- CrTaN2 (space group Cm, #8): MACE-MPA-0 (machine-learned potential) Voigt–Reuss–Hill shear modulus 146.5 GPa, Young's modulus (Voigt–Reuss–Hill average) 370.0 GPa, highest Γ-point phonon frequency of the simulation cell 561.2 1/cm, ν_VRH 0.262, polycrystalline longitudinal elastic wave velocity vl 6.407 km s⁻¹, aggregate shear-wave velocity VS 3.636 km s⁻¹